Simulation summary

NO adsorbed on bare hexagonal La2O3(0001), coverage 0.83 per nm², intact by r2SCAN+rVV10 → shortest bond from adsorbate N to surface La 2.77 Å, largest change in N-O bond length on adsorption 0.012 Å